Within transition-state theory on HSE06-D3(BJ)//r²SCAN+rVV10, Hf(NO3)4 adsorbed on a full inhibitor layer of acetic acid (bound by AcOH + OH* → C2H3O2* + H2O; 6.7 per nm²) on non-crystalline HfO2 with 6.7 surface OH groups per square nanometer (1.19 nm² supercell) (remark: not checked against measurements; one patch of a glass that a learned potential made; with estimated vibrations) is found to have a kB T² d ln k_des/dT for molecular desorption at 250 °C of 1.53 eV, a 150 °C rate constant for desorption as the intact molecule, as log10(k/s⁻¹) of 1.6, a 250 °C rate constant for desorption as the intact molecule, as log10(k/s⁻¹) of 5.1 and a 350 °C rate constant for desorption as the intact molecule, as log10(k/s⁻¹) of 7.4.

Within transition-state theory on rev-vdW-DF2//r²SCAN+rVV10, hydridodimethylaluminium adsorbed on bare Ru(0001) surface (1.01 nm² supercell) (remark: this method missed its lab check on desorption) is found to have a kB T² d ln k_des/dT for molecular desorption at 250 °C of 2.44 eV, a 150 °C rate constant for desorption as the intact molecule, as log10(k/s⁻¹) of -10.3, a 250 °C rate constant for desorption as the intact molecule, as log10(k/s⁻¹) of -4.7, a 350 °C rate constant for desorption as the intact molecule, as log10(k/s⁻¹) of -1.0 and a 450 °C rate constant for desorption as the intact molecule, as log10(k/s⁻¹) of 1.7.

Mo(CO)6 adsorbed on a full inhibitor layer of aniline (bound by aniline → C6H6N* + ½ H2; 2.7 per nm²) on bare W(110) (1.48 nm² cell) was studied in transition-state theory on r²SCAN+rVV10 (remark: not checked against measurements; with estimated vibrations), where its kB T² d ln k_des/dT for molecular desorption at 250 °C equals 0.51 eV, its log10 of the prefactor of molecular desorption in s⁻¹ at 250 °C equals 16.4, its 150 °C rate constant for desorption as the intact molecule, as log10(k/s⁻¹) equals 10.3, its 250 °C rate constant for desorption as the intact molecule, as log10(k/s⁻¹) equals 11.5 and its 350 °C rate constant for desorption as the intact molecule, as log10(k/s⁻¹) equals 12.3.

Within transition-state theory on HSE06-D3(BJ)//r²SCAN+rVV10, H2 adsorbed on amorphous SiO2 with 4.1 OH·nm⁻² following the surface reaction O-H* + Ru(cymene)(chd) → O-Ru(cymene)(chd·H)* (1.45 nm² supercell) (remark: not checked against measurements; one patch of a glass that a learned potential made; the precursor's own reaction is doubtful; the slab has a lower form) is found to have a kB T² d ln k_des/dT for molecular desorption at 250 °C of 0.06 eV, a 150 °C rate constant for desorption as the intact molecule, as log10(k/s⁻¹) of 11.3, a 250 °C rate constant for desorption as the intact molecule, as log10(k/s⁻¹) of 11.4, a 350 °C rate constant for desorption as the intact molecule, as log10(k/s⁻¹) of 11.5 and a 450 °C rate constant for desorption as the intact molecule, as log10(k/s⁻¹) of 11.6.